Calculated properties

Calculations on the (010) surface of Ta5W [Cmmm] (13.8 Å film) with EAM (force field) yield an E_surf of 1.99 J m-2. With HSE06, we obtain for the (0001) surface plane of Ag1 Pt2 Te3 [P-3m1] (5.2 Å film) (remark: doubtful: it includes the strain energy of another functional's geometry) an E_surf of 0.13 J m-2.